Simulation summary

1. MgZr5In3 [P63/mcm]: r²SCAN mean Bader basin volume (Mg) 8.5 Å³, mean Bader basin volume (Zr) 19.3 Å³, mean Bader basin volume (In) 31.1 Å³
2. trigonal RaPtTeO<sub>6</sub> [P312]: r2SCAN shifted to the HSE06 gap onset of direct absorption at 1 per μm 4.01 eV, theoretical onset above band gap 0.10 eV, onset of direct absorption at 10 per μm 4.24 eV, direct absorption at 589 nm 0.00 per μm, efficiency of an ideal solar cell 0.5 μm thick by direct absorption 0.0 %
3. Mg3Ag [Pmmn]: r²SCAN volume 19.8 Å³/atom
4. Ca2PbNpO6 [R3]: HSE theoretical least direct gap 3.17 eV